Calculated properties

## HfO2/SiO2/Si0.75Ge0.25(001) (channel strained to Si), Si atom (bonded to 2 H at 1.48 to 1.50 Å, 1 O at 1.65 Å and 1 Ge at 2.38 Å; bonded to the added H; 0.3 Å into the amorphous SiO2 from the Si0.75Ge0.25/SiO2 interface at the channel's lower face) at interstitial H (charge -1; 1.3 Å into the amorphous SiO2 from the Si0.75Ge0.25/SiO2 interface at the channel's lower face) in a stack
r2SCAN ΔSCF on HSE06 geometries results
remark: atoms' shifts narrowly missed their lab check; one small model of the interface; the alloy is an ordered stand-in; the frozen core made Si's shifts 12% too large in test molecules
core-level Si 2p binding-energy shift (relative to the same atom without the defect): -0.32 eV

## otherwise H-passivated Si(001)-(2×1) surface, gain peak (mostly the O-H stretch of OH bonded to Si) in the infrared difference spectrum (after less before, reacting groups only, field normal to the surface, 20 cm-1 line width) of the step H2O(g) → OH* + H* (at the two atoms of one dimer (bare Si and bare Ge)), 2.4 nm² cell
r2SCAN+rVV10 results
remark: the product may have lower forms
harmonic wavenumber: 3813 cm-1

## atomic Cl adsorbed on Ni/Si-terminated NiSi(111) precovered with 5.2 CH3 per nm², 1.16 nm² cell
RPBE//rev-vdW-DF2 results
remark: the same calculation in rev-vdW-DF2 missed its lab check on clean surfaces
adsorption energy (negative if bound): -2.48 eV
change in adsorption energy from the clean surface (positive if weaker): 0.97 eV

## MgAl2O4 in No. 227, spinel structure, in tension along [110], other stresses relaxed
r²SCAN results
transverse strain (along [001], at 1% tensile strain): -0.6 %
transverse strain (along [001], at 2.5% tensile strain): -1.5 %
transverse strain (along [001], at 5% tensile strain): -3.2 %
transverse strain (along [001], at 7.5% tensile strain): -5.0 %
transverse strain (along [001], at 10% tensile strain): -6.9 %
transverse strain (along [001], at 12.5% tensile strain): -9.2 %

## reaction Rh(EtCp)(cod)* + O* → Rh(cyclo[CCH2CH2CHCHCH2CH2CH])(EtCp)* + OH* on Rh(100), cod: 1,5-cyclooctadiene
rev-vdW-DF2 results
C-H distance in the transition state (breaking bond): 1.38 Å
H-O distance in the transition state (forming bond): 1.27 Å
magnitude of the transition state's imaginary frequency (rigid slab): 1370 cm-1
net Bader charge on the adsorbate in the transition state: -0.38 e
zero-point correction to the forward barrier: -0.11 eV

## H2O* + I* -> HI* + OH* step on the Al-terminated Ni2Al3(10-11) slab
optB88-vdW//rev-vdW-DF2 results
remark: the same calculation in rev-vdW-DF2 missed its lab check; a lower minimum lies just before the saddle
activation barrier from the separately adsorbed reactants: 0.74 eV

## InGaZnO4 (amorphous, surface OH: 6.9 nm⁻²), band of the skeletal bend at N bonded to two C and Si (mixed with the skeletal bend at Si bonded to two C, N and O; one mode per cell) at the reacting site before the step O-H* + O-SiMe2(NMe2)* → (O)2SiMe2* + HNMe2 (earlier: SiMe2(NMe2)2 binds at O-H and loses NMe2 as HNMe2), 1.2 nm² cell
rev-vdW-DF2 results
remark: such values missed their lab check in r2SCAN+rVV10; one small patch, and a learned potential made the glass
harmonic wavenumber: 380 cm-1

## reaction Ru(dmbd)(CO)3* → Ru(CO)3* + dmbd* on Al-terminated RuAl(100) precovered with 1.2 dmbd per nm², 1.61 nm² cell, dmbd: 2,3-dimethylbutadiene
rev-vdW-DF2 results
Ru-C distance in the transition state (breaking bond): 2.63 Å
magnitude of the transition state's imaginary frequency (rigid slab): 123 cm-1
net Bader charge on the adsorbate in the transition state: -1.76 e
zero-point correction to the forward barrier: -0.05 eV

## the gas-phase ligand exchange RuHCl3 + BH3 → RuH2Cl2 + BH2Cl
PBE0-D3(BJ)//ωB97X-D3(BJ) results
remark: not checked against measurements; a ground state's spin is unsure
reaction enthalpy at 298 K: -101.0 kJ/mol

## H3PO4-assisted hydrolysis of the Si-H bond in SiH(GeH3)2-H, a SiGe cluster model, in water, 3 further explicit waters, etchant at 1 mol/L, direct path with no adduct
LC-ωPBE-D3(BJ)/SMD//B3LYP-D4 results
remark: this method missed its lab check
Gibbs energy of the reactant complex relative to the separated reactants (25 °C): 22.7 kJ/mol
Gibbs energy of the transition state relative to the separated reactants (Si-O forms, Si-H breaks and 4 H transfers, 25 °C): 133.9 kJ/mol
Gibbs energy of the product complex relative to the separated reactants (25 °C): -23.7 kJ/mol

## a-InGaZnO (In:Ga:Zn = 3:2:1), O atom (bonded to 3 In; 3.23 Å from the defect) at interstitial H (charge -1; as H on metal; nearest metals Ga at 1.7 Å, Ga at 1.9 Å, Ga at 2.8 Å, Ga at 2.9 Å and In at 3.3 Å)
r²SCAN results
remark: such values missed their lab check; a learned potential made the glass; usually not the lowest form at this charge
quadrupole coupling C_Q of ¹⁷O: 4.63 MHz
field-gradient asymmetry η: 0.03

## decomposition of the NH adsorbate to H and N adatoms on iridium (100)
harmonic transition-state theory on rev-vdW-DF2 results
remark: this method missed its lab check on barriers
log10 of the forward rate constant in s⁻¹ (200 °C): 2.8
log10 of the forward rate constant in s⁻¹ (300 °C): 4.6
log10 of the forward rate constant in s⁻¹ (400 °C): 5.9
log10 of the backward rate constant in s⁻¹ (300 °C, per site at unit coverages): 5.4

## adsorbed Al5 cluster on an α-cristobalite SiO2(101) slab with areal densities of 2.4 nm⁻² for OSi(CH3)3 and 2.4 nm⁻² for OH, lowest form found, unreacted with the surface
GGA-PBEsol results
remark: the same calculation in r2SCAN+rVV10 missed its lab check; may include a change of the surface itself; an atom lies within the surface; includes the cost of raising sunken adatoms to the surface; rests on an intact structure that is metastable against reacting with the surface
binding energy per atom against isolated adatoms (positive if bound): 1.28 eV
energy to detach one atom as an isolated adatom: 1.87 eV

## V_As near the Al0.25Ga0.75As/GaAs(001) interface, with the Al0.25Ga0.75As pseudomorphic, 5.0 Å into the Al0.25Ga0.75As from interface 1, at a site bonded to 1 Al + 3 Ga
TASK results
remark: one site in one model; one charge is only metastable; the same calculation in HSE06 missed its lab check
transition level above valence band of GaAs (+3/+2): -0.10 eV
transition level above valence band of GaAs (+3/+1): -0.31 eV
transition level above valence band of GaAs (+2/+1): -0.52 eV

## amorphous In-Zn-O with In:Zn = 5:1, O atom (neighbours In at 2.05 Å (which has 4 O), In at 2.15 Å (5 O), In at 2.25 Å (5 O), In at 2.38 Å (6 O); 2.63 Å from the defect) at an O vacancy (charge +2; the missing O was bonded to 2 In and 2 Zn; nearest metals Zn at 2.3 Å, In at 2.4 Å, In at 2.4 Å, Zn at 2.7 Å and In at 3.8 Å), 1 eV broadening, energy scale calibrated to ZnO's measured peak
r2SCAN with half a core hole results
remark: not checked against measurements; a learned potential made the glass
peak cross-section of the O K-edge absorption (1st of 3 peaks): 1.07 Mb
peak cross-section of the O K-edge absorption (2nd of 3 peaks): 0.66 Mb
peak cross-section of the O K-edge absorption (3rd of 3 peaks): 0.73 Mb

## the transition state of the gas-phase ligand exchange WOF4 + Al(C2H5)3 → WO(C2H5)F3 + Al(C2H5)2F, singlet path, step 2 of 2
ωB97X-D3(BJ) results
magnitude of the imaginary frequency: 33 cm-1
total Hirshfeld charge on the first reactant's atoms: -0.20 e

## shorted capacitor of wurtzite Al0.67Sc0.33N (0001) on Pt(111) and under Nb-ended NbN(111), 8 cation planes thick, ordered alloy with zigzag chains of the rarer cation, fcc Pt and rock-salt NbN strained to fit the film, abrupt single-domain model, polarized toward the top interface
RPBE on r2SCAN+rVV10 geometries results
remark: the same calculation in HSE06 missed its lab check; the top electrode is strained by up to 5.0%; a band edge is near the Fermi level in r2SCAN+rVV10, so carriers may spill into the film
electron barrier (interface that the polarization points away from): 1.40 eV
electron barrier (interface that the polarization points toward): 0.15 eV
hole barrier (interface that the polarization points away from): 1.17 eV
hole barrier (interface that the polarization points toward): 2.42 eV

## hydroxylated α-Al2O3(0001) slab carrying 15.3 bridging OH groups per square nanometer of surface, Al atom (in a molecule with no bond to the surface; bonded to 3 C) of intact adsorbed Al2Me6, coverage 0.73 per nm²
PBEsol ΔSCF on r2SCAN+rVV10 geometries results
remark: its lab check passed, but had no case like this; partly dissociated, with a bond stretched by over 18%
core-level Al 2p3/2 binding-energy shift (relative to the substrate's own line): -0.50 eV

## initially bare CoSi2(111), ending in a Si-Co-Si trilayer, after adsorbing 16.4 S per nm², reaction 1/2 S2(g) → S(surface), 1.10 nm² cell
rev-vdW-DF2//r2SCAN+rVV10 results
remark: not checked against measurements; a rebuilt layer, which a real surface needn't reach
mean reaction energy (from zero up to this coverage): -1.60 eV
mean reaction energy (from 12.8 per nm² up to this coverage): -1.38 eV

## gas-phase ion-pair formation e⁻ + Al(MeCp)Me2 → AlMe2⁺ + MeCp⁻ + e⁻
CCSD(T)//ωB97X-D3(BJ) results
remark: not checked against measurements
thermochemical threshold energy at 0 K: 7.90 eV

## clean (10-10) facet of wurtzite-phase ZnO, reaction Sn(NMe2)4 → Sn(NMe2)3* + NMe2* (dissociative adsorption), 1.34 nm² cell
rev-vdW-DF2//r2SCAN+rVV10 results
remark: r2SCAN+rVV10 missed its lab check on barriers; a lower path may exist; crowded by its periodic images; the saddle may be that of another motion
activation barrier (from the adsorbed state): 1.40 eV
transition-state energy (relative to the separated reactants): -1.64 eV

## H2 adsorbed on Al-terminated Al3Ti(110) precovered with 6.4 I per nm², 1.4 nm² cell
rev-vdW-DF2 results
remark: the layer has a lower arrangement that the search missed
H-H bond length within the adsorbate: 0.75 Å

## the gas-phase dissociative ionization e⁻ + Ni(dmae)2 → Ni(dmae) + dmae⁺ (rearranged) + 2 e⁻, dmae: 2-dimethylaminoethoxo
PBE0-D3(BJ)//ωB97X-D3(BJ) results
remark: not checked against measurements
thermochemical threshold energy at 0 K: 9.09 eV

## GaN(0001) with an overlayer of Al2O3, N atom (bonded to 3 Ga at 1.84 Å; 2.3 Å from the defect's centre; 6.4 Å into the GaN from the interface at the N face (000-1) of GaN) at a Ga vacancy (charge -3; 4.2 Å into the GaN from the interface at the N face (000-1) of GaN) in a stack
r2SCAN ΔSCF on HSE06 geometries results
remark: atoms' shifts narrowly missed their lab check; one small model of the interface; the glass has partly ordered
core-level N 1s binding-energy shift (relative to the mean line inside the GaN without the defect): -2.40 eV